r²SCAN+rVV10 run on chlorinated m-HfO₂(1̄11) with 9.2 Cl/nm², top Hf atom (originally bonded to 4 O and 3 Cl) carrying 3 tfac (the surface has 3 Cl fewer; tfac = trifluoroacetylacetonate), 1.31 nm² cell (remark: crowded by its periodic images; includes the strain of a crowded layer) finished: Hf Bader charge = 2.75 e, total net charge on the ligands (Bader) = -2.03 e, displacement of the Hf atom toward the vacuum = 2.57 Å, minimum Hf-surface bond length = 2.05 Å, number of surface bonds retained by the Hf atom = 2
DFT-r2SCAN run on sphalerite (SZn), Hf incorporated on the Zn sublattice (HfZn) finished: QTAIM charge of the Hf atom with the defect in the +2 charge state = 2.20 e, QTAIM charge of the Hf atom with the defect in the +1 charge state = 1.89 e, QTAIM charge of the Hf atom with the defect in the 0 charge state = 1.57 e